Ba₂TlNaTe₄ in No. 121 by PBEsol, harmonic -> minimum PBEsol ω_opt at Γ (< 0 if imaginary) 45 1/cm, highest Γ-point phonon frequency without LO-TO splitting (PBEsol) 144 1/cm, min ωph(q) over cell-doubling q (PBEsol, < 0 if imaginary) 25 1/cm, most negative imaginary-mode wavenumber calculated with the PBEsol functional (0 if none) 0 1/cm, highest phonon frequency calculated with PBEsol 154 1/cm, PBEsol mean phonon frequency ⟨ω⟩ 84 1/cm
Li₈OF₃ in No. 166 by r2SCAN+rVV10 -> magnetization M 0.00 μB/atom
HgPbI₄ in No. 1 by HSE -> computed energy gap 2.09 eV
AgBa₂TlTe₄ in No. 121 by r²SCAN -> crystal density 6.70 g/cm3, energy above the convex hull of competing phases 83 meV atom⁻¹, cohesion energy 3.35 eV/atom